Computed values

| Formula | Symmetry | Functional | Average electron effective mass [m_e] |
|---|---|---|---|
| C4H6N4O3S2 | P-1 | r2SCAN+D3(BJ) | 2.93 |